film of cubic ZrO₂(111) on cubic SrSe(100)
functional: r2SCAN+rVV10
separation work: 0.686 J m-2
shortest interfacial contact distance: 2.47 Å
interface dipole potential step ΔV: 0.532 eV

I41/amd MoB(001) on Fm-3m TaN(100)
functional: r2SCAN+rVV10
separation work: 4.17 J m-2
shortest interfacial contact distance: 2.38 Å
work function of the film minus that of the substrate: 1.57 eV